Calculated properties

Q: What does ωB97M-V//ωB97X-D3(BJ) give for the gas-phase dissociation InH(OMe)2 → InH(OMe) + OCH3 (remark: not checked against measurements)?
A: The dissociation energy at 0 K is 3.09 eV.